DFT results

Al4InP4As (space group R3m) (+2% [1-100] uniaxial strain) was studied in DD-RSH-CAM+SOC, where its calculated minimum direct band gap equals 2.681 eV.
Within HSE06, Ti2Hf2O (space group P4/mmm) is found to have a lowest zone-centre optic mode frequency (negative when imaginary) of 124.8 cm-1.
GaInS2 (space group R3m) was studied in HSE06+D3(BJ), where its incompressibility equals 38 GPa.
Within LAK, PtMoZr2 (space group Fm-3m) is found to have a calculated electronic band gap of 0.0 eV.